DFT results

* YPd5Al2 in #139, (100) slab, 10.2 Å thick film: r2SCAN mean density of states in a window of roughly ±0.2 eV centred on EF 0.393 states/eV per atom
* TiAgZnIn in P4mm: r2SCAN V/N 17 Å³/atom
* Fe5Pt2Pd2Ni in #99: r2SCAN mean density of states in a window of roughly ±0.2 eV centred on EF 0.653 states/eV per atom, spin polarization P close to the Fermi level -59.86 %, modulus of rigidity (Hill average) 74.77 GPa, Hill Young's modulus EH 198.8 GPa, stiffness matrix element C11 342.8 GPa, stiffness matrix element C12 82.33 GPa
* ZnSnSb2 in I-42d, Si substituting for Sn, 1 in 8: r2SCAN (remark: doubtful: the k-mesh, or the interpolation on it, may be too coarse) a 6.330 Å, c-axis lattice parameter 12.41 Å
* KNaNbOF5 in #129, (100) slab, 8.9 Å thick film: SevenNet-l3i5 (machine-learned potential) specific surface energy 0.3 J/m²
* YFeF6 in #225: N12 largest on-site spin moment 4.111 μ_B
* Hf3Zr3P2As2 in #8: LDA calculated electronic band gap 0.0 eV
* Zn4SSe2Te in R3m, (11-20) surface, 10.0 Å film: vdW-DF3-opt2 E_vac − E_CBM 4.2 eV
* Zr3S2Se4 in #156, Br dopant on a Se site (site 4 of 4), 1 of 16 replaced: rVV10 (remark: doubtful) net spin magnetisation per cell 0.266 μ_B, largest on-site spin moment 0.039 μ_B
* CaB12Sn in Fm-3m, N substituting for B, 1 in 48: PBEsol ΔE_sub 1.3 eV
* NaFeO6I in #149, (11-20) slab, 7.5 Å thick film: r²SCAN+rVV10 largest on-site spin moment 4.017 μ_B
* Ir2Rh in P-3m1, (10-11) surface, 11.0 Å film: PBEsol mean density of states in a window of roughly ±0.2 eV centred on EF 1.208 states/eV per atom
* Ca2Al3Si4 in #4, neutral antisite Al on the Ca sublattice (18-fold site), 36-atom supercell: HSE06 mean density of states in a window of roughly ±0.4 eV centred on EF 0.283 states/eV per atom
* CoSeS in #156, 2D slab, 2 ML: LDA mean density of states in a window of roughly ±0.2 eV centred on EF 0.671 states/eV per atom
* GaAl3P2As2 in #160, neutral F at an interstitial site, 32-atom supercell, referenced to the pure elements: SOGGA formation energy -2.1 eV
* Zn2InAl2 in I4/mmm: PBEsol bulk modulus 67 GPa